Simulation summary

| compound | space group | case | functional | remark | result |
|---|---|---|---|---|---|
| AgCdPS4 | I-4 | on the lattice of NaCdPS4 | r²SCAN | - | calculated min. direct gap 2.455 eV |
| FeCo3Pt | P21/m, No. 11 | biaxially strained by -1.5% in the (001) plane | HSE | - | total magnetic moment per atom 1.89 μB/atom |
| TaMoW2Co8 | P3m1, No. 156 | - | BEEF-vdW | - | cell volume per atom 12.2 Å^3/atom |
| Cu3Ag2Sn | Amm2 | - | PET-OMAD-S (machine-learned potential) | without LO-TO splitting | highest phonon wavenumber at q = 0 (without LO–TO splitting) 192 1/cm |
| DyCu2Si2 | I4/mmm, No. 139 | - | DFT-LDA | - | calculated band gap 0.00 eV |
| Ta2MnNi | P4/mmm, No. 123 | - | PET-OMat-S (machine-learned potential) | - | Voigt–Reuss–Hill shear modulus 56.22 GPa; polycrystalline Young's modulus (Hill) 155.3 GPa; second-order elastic constant C11 307.3 GPa; second-order elastic constant C12 162.4 GPa; second-order elastic constant C13 190.7 GPa; second-order elastic constant C33 262.4 GPa |
| BaPbSn2O6 | Pmm2 | - | GGA-PBEsol | - | enthalpy of formation -1.91 eV per atom |
| Cr3Ir | Pm-3n, No. 223 | biaxially strained by +1.5% in the (001) plane | GGA-PBEsol | - | average DOS within approximately ±0.2 eV of the Fermi level 1.518 states/eV per atom; energy relative to the unstrained structure 8.412 meV atom⁻¹; ⟨σ_∥⟩ (tension positive) 7.778 GPa |
| ZrVS2Se2 | P-6m2, No. 187 | - | rMS-RPBEl | - | average DOS within approximately ±0.2 eV of the Fermi level 0.202 states/eV per atom; electron spin polarization in an energy window around E_F 54.37 %; largest on-site spin moment 1.257 μB |
| HfCr4Zn3 | P4/mmm, No. 123 | - | r²SCAN | not the ground state | total magnetic moment per atom 1.64 μB/atom |
| NbW2S6 | Cm | - | MS2 | doubtful: the average over energy may be far from the value at the Fermi level itself, and can even change the other way | average DOS within approximately ±0.2 eV of the Fermi level 0.316 states/eV per atom |
| CaLaAuGa | P-43m | - | PET-OMat-S (machine-learned potential) | - | ω_max(Γ) of the simulation cell 178.7 1/cm; relative energy vs. F-43m ordering 33.96 meV atom⁻¹ |